When RhFeZr<sub>2</sub> (space group P4/mmm) is calculated with DFT (r2SCAN), the average volume per atom is 17.0 Å³/atom.
When Zn3PBrI2 (space group Pm) is calculated with DFT (r2SCAN), the hole conductivity effective mass (directional harmonic mean) is 0.469 m0.
We ran PET-MAD-S 1.6 (machine-learned potential) on CdGaF6 (space group R-3) and found that its elastic stiffness c44 is 29.80 GPa, its polycrystalline Poisson's ratio ν (Hill average) is 0.164, its speed of sound (longitudinal, polycrystalline) is 3.221 km/s, its aggregate shear-wave velocity V<sub>S</sub> is 2.042 km/s and its Debye temperature from elastic constants is 283.5 K.
We ran rigid-ion Morse (force field) on Sr3Sc2O6 (space group I4/mmm) (-1.2% biaxial strain in the (001) plane) and found that its average volume per atom is 15.2 Å³/atom.
When ordered Ga<sub>0.5</sub>Al<sub>0.5</sub>N (space group P3m1) is calculated with rSCAN, the calculated bandgap energy is 3.42 eV.
When Zn<sub>2</sub>AgRu (space group P4/mmm) is calculated with DFT (r2SCAN), the resistivity ρ at 300 K is 6.4 μΩ-cm.
When ordered Sn<sub>0.25</sub>Si<sub>0.75</sub> (space group Pmmn) (on the lattice of GeSi3) is calculated with hybrid DFT (HSE06) (remark: doubtful), the softest optical mode frequency at q = 0 (negative if unstable) is 56.43 1/cm.
We ran MACE-MPA-0 (machine-learned potential) on Zn<sub>3</sub>CdMg<sub>2</sub>O<sub>6</sub> (space group P3m1) (remark: without LO-TO splitting) and found that its top zone-centre optical mode is 530 1/cm.
We ran PET-MAD-S 1.6 (machine-learned potential) on hcp indium metal and found that its highest phonon frequency at q = 0 for the cell used in the calculation is 113.8 1/cm.
We ran DFT (r2SCAN) on Pb<sub>3</sub>BaTe<sub>4</sub> (space group Cmmm) and found that its average volume per atom is 37.2 Å³/atom.
When HgSnSe (space group Cmme) is calculated with r2SCAN+rVV10, the density of states N(E) averaged over approximately E<sub>F</sub> ± 0.2 eV is 0.121 states/eV per atom.
We ran SevenNet-l3i5 (machine-learned potential) on InCaGeH (space group P3m1) (remark: doubtful: it relaxed to a cell whose proportions differ from the given one's by over 8%; without LO-TO splitting) and found that its top zone-centre optical mode is 1044 1/cm.
When ScPdAs (space group F-43m) is calculated with SevenNet-l3i5+D3(BJ) (machine-learned potential), the average volume per atom is 19.1 Å³/atom.
We ran DFT (r2SCAN) on Pb<sub>4</sub>MgTeS<sub>3</sub>Se (space group Cm) and found that its hole conductivity effective mass (directional harmonic mean) is 0.268 m0, its highest phonon frequency at q = 0 for the cell used in the calculation is 230.1 1/cm and its energy relative to the composition-weighted average of MgPb<sub>4</sub>S<sub>4</sub>Se and MgPb<sub>4</sub>Te<sub>4</sub>Se in their C2/m forms is 25.06 meV/atom.
We ran WC on In2BP3 (space group I-4m2) (remark: doubtful: it includes the strain energy of another functional's geometry) and found that its formation energy from the elements is 0.05 eV per atom.
We ran DD-r2SCANH on ordered Ba<sub>0.5</sub>Ca<sub>0.5</sub>I<sub>0.25</sub>Br<sub>1.75</sub> (space group Cm) (on the lattice of Sr2Ca2IBr7) and found that its calculated bandgap energy is 6.27 eV.